- vacant Si site near the boundary between Si3N4 and a Si(111) substrate, 1.7 Å into the Si from interface 1, at a site bonded to 4 Si: DFT-HSE06 (remark: one site in one model; one charge is only metastable; this method missed its lab check; includes rebonding) vertical level above valence band of Si (charge -1 to -2) 1.50 eV, relaxation energy after the vertical transition (charge -1 to -2) 0.33 eV, vertical level above valence band of Si (charge -2 to -1) 0.90 eV, relaxation energy after the vertical transition (charge -2 to -1) 0.27 eV, mass-weighted displacement ΔQ between the charge states (-1/-2) 2.6 amu^½ Å
- interstitial Si near the interface of Si4O5N2 on Si(001), 1.6 Å into the Si from interface 1, bonded to 5 Si at charge +2, bonded to 4 Si at charge -1: DFT-HSE06 (remark: one site in one model; the defect moves or rebonds away from this site; this method missed its lab check) vertical level above valence band of Si (charge +1 to 0) 0.57 eV, relaxation energy after the vertical transition (charge +1 to 0) 0.22 eV, vertical level above valence band of Si (charge 0 to +1) 0.11 eV, relaxation energy after the vertical transition (charge 0 to +1) 0.24 eV, mass-weighted displacement ΔQ between the charge states (+1/0) 2.3 amu^½ Å